Simulation summary

orthorhombic ReO2Cl3 [Pnnm]
functional: r2SCAN + spin-orbit coupling
valence spin splitting: 0.00 meV
valence spin splitting coefficient α: 0.00 eV Å
conduction spin splitting: 0.00 meV
conduction spin splitting coefficient α: 0.00 eV Å

rhombohedral LiZnF3 [R3c]
functional: r2SCAN + spin-orbit coupling
valence spin splitting: 0.00 meV
conduction spin splitting: 0.00 meV

monoclinic Ba2P3 [P21/c]
functional: r2SCAN + spin-orbit coupling
valence spin splitting: 0.00 meV
valence spin splitting coefficient α: 0.00 eV Å
conduction spin splitting: 0.00 meV
conduction spin splitting coefficient α: 0.00 eV Å

orthorhombic tetrafluoroammonium tetrafluoroborate [Pbcm]
functional: r2SCAN + spin-orbit coupling
valence spin splitting: 0.00 meV
valence spin splitting coefficient α: 0.00 eV Å
conduction spin splitting: 0.00 meV
conduction spin splitting coefficient α: 0.00 eV Å